Simulation summary

GGA-PBEsol gives LaTaN2O (space group No. 57) (remark: without LO-TO splitting) a highest zone-center phonon of 930 cm⁻¹. GGA-PBEsol gives Ti5WMn4 (space group No. 123) (remark: without LO-TO splitting) a highest zone-center phonon of 332 cm⁻¹. PET-OMAD-S (machine-learned potential) predicts that Ag7Cu3 (space group No. 38) (remark: without LO-TO splitting) has a highest zone-center phonon of 209 cm⁻¹. PET-OMAD-S (machine-learned potential) gives MgScAu2 (space group P63/mmc) (remark: without LO-TO splitting) a highest zone-center phonon of 301 cm⁻¹. MACE-MPA-0+D3(BJ) (machine-learned potential) gives SrSnS3 (space group No. 148) (remark: without LO-TO splitting) a highest zone-center phonon of 323 cm⁻¹. PET-OMat-S (machine-learned potential) gives Sr4Mg5La (space group No. 123) (remark: without LO-TO splitting) a highest zone-center phonon of 172 cm⁻¹. PET-OMAD-S (machine-learned potential) gives MgZr3 (space group Pmmn) (remark: without LO-TO splitting) a highest zone-center phonon of 267 cm⁻¹. SevenNet-l3i5 (machine-learned potential) predicts that Rh2Ni3 (space group R-3m) (remark: without LO-TO splitting) has a highest zone-center phonon of 299 cm⁻¹. GGA-PBEsol predicts that V2MoSi (space group No. 40) (remark: without LO-TO splitting) has a highest zone-center phonon of 366 cm⁻¹. GGA-PBEsol predicts that CaRh2GaSi (space group I4mm) (remark: without LO-TO splitting) has a highest zone-center phonon of 377 cm⁻¹. SevenNet-l3i5 (machine-learned potential) gives BeCd4Te5 (space group No. 44) (remark: without LO-TO splitting) a highest zone-center phonon of 388 cm⁻¹. MACE-MPA-0 (machine-learned potential) predicts that KBiSe2 (space group R3m) (remark: without LO-TO splitting) has a highest zone-center phonon of 180 cm⁻¹. GGA-PBEsol gives Fr2PoCl4Br2 (space group I4/mmm) (remark: without LO-TO splitting) a highest zone-center phonon of 265 cm⁻¹. GGA-PBEsol predicts that K5AuCl4 (space group C2/m) (remark: without LO-TO splitting) has a highest zone-center phonon of 158 cm⁻¹. PET-OMat-S (machine-learned potential) predicts that La2NiGaSi2 (space group No. 44) (remark: without LO-TO splitting) has a highest zone-center phonon of 322 cm⁻¹. PET-OMAD-S (machine-learned potential) predicts that ZrCuGa (space group No. 216) (remark: without LO-TO splitting) has a highest zone-center phonon of 236 cm⁻¹.